Simulation summary

A defect pair of antisite Si on the C sublattice and Ti incorporated on the Si sublattice (Si<sub>C</sub>–Ti<sub>Si</sub>) in 4H-silicon carbide (4H polytype, charge +1, spin 1/2, on the quasi-cubic site of C and the quasi-cubic site of Si, about C3v symmetry, nucleus: C with 4 Si at 1.97 to 2.00 Å and 1 Ti at 2.16 Å, 4.66 Å from the atom with the most spin) was studied in r2SCAN on HSE06 geometries (remark: in a test radical the isotropic part was over 25% off the all-electron value), where its isotropic ¹³C hyperfine coupling constant equals 4.95 MHz and its dipolar part of the ¹³C hyperfine interaction, (A∥ − A<sub>iso</sub>)/2 equals 3.32 MHz.
Within PBEsol on HSE06 geometries, a Mo substitutional (Mo<sub>C</sub>) in carbon [Fd-3m, no. 227] (charge +1, spin 1/2, about C2v symmetry, nucleus: C with 3 C at 1.50 to 1.54 Å and 1 Mo at 1.86 Å, 1.86 Å from the atom with the most spin, mean of 2 alike) is found to have an isotropic ¹³C hyperfine coupling constant of -10.3 MHz, a dipolar part of the ¹³C hyperfine interaction, (A∥ − A<sub>iso</sub>)/2 of -1.16 MHz and a local spin population from Voronoi analysis of 0.019 electrons.